Simulation summary

Calculations on a Hg_Al center in alpha-Al₂O₃ in #167 (total magnetization (μB): 1 for q = 0, 0 for q = -1) with r2SCAN (remark: such energies were too low in their lab check) yield a vertical emission energy for radiative capture of an electron by the defect in charge state 0 of 4.70 eV, a vertical defect-to-conduction-band transition energy, initial charge -1 of 6.70 eV, a vertical emission energy for recombination of a valence band hole with the defect in charge state -1 of 0.45 eV and a vertical excitation energy from the VBM to the defect level, initial charge state 0 of 2.45 eV.

Calculations on the Sr_Hf–V_O center in monoclinic HfO₂ in #14 (oxygen site having 3 hafnium neighbours, mean distance 2.08 Å, excess of spin-up over spin-down worth 0 μB at charge 0 and 1 μB at charge -1) with r2SCAN (remark: the host also self-traps holes; such energies were too low in their lab check) yield a vertical emission energy for recombination of a valence band hole with the defect in charge state -1 of 2.30 eV.